Calculated properties

optB88-vdW//rev-vdW-DF2 gives the elementary step CH₃CCH* + O* → CH₂CCH* + OH* on Mo(110) (remark: the same calculation in rev-vdW-DF2 missed its lab check) an activation energy E_a (reference: reactants adsorbed separately) of 1.81 eV. optB88-vdW//rev-vdW-DF2 gives the elementary step CHCHCHCHCCHC* + O* → CCHCHCHCCHC* + OH* on Ru(101̄1) (remark: the same calculation in rev-vdW-DF2 missed its lab check) an activation energy E_a (reference: reactants adsorbed separately) of 1.32 eV.